IrN2 (P21/c), -0.5% uniaxial strain along [010]
functional: r2SCAN
directionally averaged hole effective mass (harmonic mean): 0.391 m_0
energy difference ΔE with respect to the unstrained lattice: 0.650 meV atom⁻¹
σ_uniaxial (tensile > 0): -4.213 GPa

InKP2S7 (C2), P = 1 GPa
functional: PBEsol
remark: doubtful
directionally averaged hole effective mass (harmonic mean): 1.205 m_0